Computed values

| compound | space group | case | method | net magnetic moment of the simulation cell (spin only) [Bohr magnetons] | maximum spin magnetic moment on a single atom [Bohr magnetons] |
|---|---|---|---|---|---|
| Ag₂FeGeSe₄ | Pmn2₁, orthorhombic | Geᵢ× defect, 32-atom cell | PBEsol | 0.036 | 3.020 |